Simulation summary

Formula & Case & Theory & Remark & Br 3d5/2 core-level shift with respect to H-bound Br in gaseous HBr [eV] \\
\hline
pristine (001) facet of m-HfO2 & Br atom (bonded to Hf of the surface; accepting an H bond from O) of reacted HBr (split into Br (on Hf) and H (on O)), coverage = 0.95/nm2 & PBEsol ΔSCF on r2SCAN+rVV10 geometries & not checked against measurements; the surface is metastable, as it has a lower form; other products may be lower & -2.61 \\